Simulation summary

- [ScF2(OH)(H2O)3](aq), distorted octahedral structure, 2S + 1 = 1: ωB97M-V/SMD//B3LYP-D4 with no outer waters partial charge on Sc from IAO population analysis 1.41 e, average net charge per F ligand from IAO population analysis -0.64 e, mean IAO charge of the aqua ligands 0.15 e, partial charge on the hydroxide ligand from intrinsic atomic orbital analysis -0.57 e, most positive IAO partial charge among the hydrogen atoms 0.435 e